Computed values

| Compound | Symmetry | Case | Functional | Result |
|---|---|---|---|---|
| Pt3Ni | No. 187 | - | r2SCAN meta-GGA | magnitude of the spin contribution to the nickel magnetic moment in the presence of SOC 1.15 Bohr magnetons; net μ_spin (SOC) 1.70 μB per formula unit |
| As2Te2Se | No. 166 | - | HSE06 + SOC | ni(300 K) 4.6e+13 cm⁻³ |
| Ag2La4C | No. 12 | - | r2SCAN meta-GGA | bulk resistivity times mean free path along the axis where the product is largest 41.0 ×10⁻¹⁶ Ω m² |
| InIr2Sr2 | No. 15 | 193Ir nuclear gamma resonance (NGR) spectrum | r2SCAN meta-GGA | iridium quadrupole splitting Δ -1.91 mm/s; principal EFG component Vzz at the Ir site -11.8 ×10²¹ V/m²; quadrupole asymmetry parameter for iridium 0.55 |